{"compound": "barium gallium tantalum oxide Ba₂GaTaO₆", "space_group": "#225", "method": "PBEsol", "G_Hill [GPa]": 90.87, "VRH Young's modulus [GPa]": 231.2, "ν_VRH": 0.272, "isotropic aggregate VP [km/s]": 6.041, "transverse elastic wave velocity in the polycrystal [km/s]": 3.379}
{"compound": "cubic F₃Sc", "method": "r2SCAN+SOC", "G_Hill [GPa]": 43.55, "VRH Young's modulus [GPa]": 114.0, "C11 [GPa]": 260.0, "C12 [GPa]": 18.70, "C44 [GPa]": 18.39, "ν_VRH": 0.308}
{"compound": "wurtzite MgSe", "space_group": "#186", "method": "MACE-MPA-0 (machine-learned potential)", "G_Hill [GPa]": 17.83, "VRH Young's modulus [GPa]": 47.59, "C11 [GPa]": 73.46, "C12 [GPa]": 39.40, "C13 [GPa]": 32.82, "C33 [GPa]": 74.45}
{"compound": "rocksalt AlAs", "space_group": "#225", "method": "GFN1-xTB (tight binding)", "G_Hill [GPa]": 37.35, "VRH Young's modulus [GPa]": 98.60, "C11 [GPa]": 210.1, "C12 [GPa]": 31.99, "C44 [GPa]": 18.98, "ν_VRH": 0.320, "observed": "AlAs (F-43m): shear modulus = 44 GPa, Young's modulus = 116 GPa, Poisson's ratio = 0.27"}
{"compound": "PbSSeZn", "space_group": "#160", "method": "vdW-DF-cx", "G_Hill [GPa]": 26.55, "VRH Young's modulus [GPa]": 70.81, "C11 [GPa]": 98.59, "C12 [GPa]": 56.56, "C13 [GPa]": 55.08, "C33 [GPa]": 106.7}
{"compound": "PtTe2", "space_group": "Pa-3", "method": "PBE", "G_Hill [GPa]": 30.08, "VRH Young's modulus [GPa]": 81.34, "C11 [GPa]": 131.9, "C12 [GPa]": 71.76, "C44 [GPa]": 30.08, "ν_VRH": 0.352}
{"compound": "ScCo2", "space_group": "Fd-3m", "method": "PET-OMat-S (machine-learned potential)", "G_Hill [GPa]": 48.86, "VRH Young's modulus [GPa]": 128.8, "C11 [GPa]": 165.3, "C12 [GPa]": 94.43, "C44 [GPa]": 60.56, "ν_VRH": 0.318}
{"compound": "wurtzite HgS", "space_group": "#186", "method": "Stillinger-Weber (force field)", "G_Hill [GPa]": 24.23, "VRH Young's modulus [GPa]": 65.04, "C11 [GPa]": 102.7, "C12 [GPa]": 54.00, "C13 [GPa]": 49.00, "C33 [GPa]": 107.7}